DFT results

- rock-salt KF: PW91 calculated band gap 6.05 eV [experiment: band gap = 10.7 eV (rocksalt)]
- MgBe2P2 [P-3m1]: LDA volume 13.8 Å³/atom
- ordered CuIn0.5Al0.5O2 [P-3m1]: PBE+D3+SOC calculated band gap 0.78 eV
- ordered In2S1.5Se1.5 [R32]: GGA-PBE calculated band gap 0.00 eV
- GeSnO4 [Cmmm]: WC lowest optical phonon at the zone centre (negative if imaginary) 44.08 cm⁻¹
- In3PAs2 [I-4m2]: GFN1-xTB (tight binding) lowest optical phonon at the zone centre (negative if imaginary) 23.45 cm⁻¹
- Au3Cu3In2Sn [P3m1]: SevenNet-0 (machine-learned potential) (remark: doubtful: it relaxed to a cell whose proportions differ from the given one's by over 8%) shear modulus (Hill average) 7.32 GPa, Young's modulus (Hill average) 21.22 GPa, elastic constant C11 95.39 GPa, elastic constant C12 72.31 GPa, elastic constant C13 59.91 GPa, elastic constant C33 69.92 GPa
- Ti2TaCu3 [P3m1]: GGA-PBE density of states within about 0.2 eV of the Fermi level 1.066 states/eV per atom